Calculated properties

bare RuAl(110) surface, surface Ru atom (bonded to 6 Al and 4 Ru, and to Ge and Cl of the adsorbate; 0.2 Å above the adsorbate-free surface's top heavy atom) beside reacted GeCl4 (split into ClGe (on Ru) and 3 × Cl (on Al and Ru)), coverage = 1.00/nm2 by PBEsol ΔSCF on r2SCAN+rVV10 geometries (remark: its lab check passed, but had no case like this; its calibration, in a metal, may not carry over; other products may be lower) => binding energy of the Ru 3d5/2 photoemission line (zero at the Fermi level, calibrated using one measured line) 278.98 eV
Ru(0001), with a quarter layer of O in hcp hollows (2×2), surface Ru atom (bonded to 9 Ru, and to Ga of the adsorbate; 1.2 Å below the adsorbate-free surface's top heavy atom) beside reacted GaCl3 (split into ClGa (on Ru) and 2 × Cl (on Ru)), coverage 0.99 per nm² by r2SCAN ΔSCF on r2SCAN+rVV10 geometries (remark: its lab check passed, but had no case like this; other products may be lower) => binding energy of the Ru 3d5/2 photoemission line (zero at the Fermi level, calibrated using one measured line) 279.41 eV, ΔBE(Ru 3d5/2) vs. the substrate peak -0.59 eV, initial-state Ru 3d5/2 chemical shift referenced to the substrate signal -0.57 eV, final-state contribution to the Ru 3d5/2 core-level shift relative to the substrate peak -0.02 eV